According to HSE06, Li2FeP4O12 [C2] has a volume of 11.2 Å³ per atom.